bare Ru(0001) vs. amorphous Si3N4 (4.3 nm⁻² NH2, 4.3 nm⁻² NH), initial uptake of tricarbonyl(2,3-dimethylbutadiene)ruthenium after the inhibitor bis(dimethylamino)dimethylsilane (100 Pa; a layer with a one-molecule gap in each cell wherever it stays), gas-phase precursor at a pressure of 10 Pa / transition-state theory on rev-vdW-DF2//r2SCAN+rVV10 (no better than guessing on published processes) (remark: this method missed its lab check on sticking probabilities; first steps on ideal surfaces, not a film's selectivity; one patch of a glass that a learned potential made; the slab has a lower form; this approach missed its lab check on selectivity; uptake on Ru(0001) may be too high) / log10 of the uptake rate ratio of Ru(0001) to Si3N4 at 150 °C: 17.5 / log10 of the uptake rate ratio of Ru(0001) to Si3N4 at 250 °C: 15.0 / log10 of the uptake rate ratio of Ru(0001) to Si3N4 at 350 °C: 13.3